According to vdW-DF2, a neutral Ba interstitial in Ba2YPdO6 (space group Fm-3m) (40-atom cell, from the pure elements) (remark: doubtful: it includes the strain energy of another functional's geometry) has a defect formation energy of 5.1 eV.